First-principles data

Mo16Ru19Ir18Zn27 in Amm2 by r²SCAN → ρ_calc 12.79 g/cm³, E_hull (compound itself excluded from the hull) 44 meV per atom, cohesive energy 4.92 eV atom⁻¹, electronic DOS g(EF) 0.47 per eV per atom